DFT results

Compound & Space group & Case & Functional & Remark & Work function [eV] \\
\hline
AlB2P2As & - & (100) thin film, about 9 Å thick (on the ordered crystal's own axes) & HSE06 & doubtful & 5.00 \\
Sc3RhAl3Si2 & P-62m & (10-10) surface, 5.7 Å film & r²SCAN & - & 3.58 \\
CoCr2Te4 & - & (001) thin film, about 12 Å thick (on the ordered crystal's own axes) & HSE06 & - & 4.86 \\
KRuPb2O6 & P2_1/c & (010) surface plane, 9.4 Å film & PBEsol & - & 4.97 \\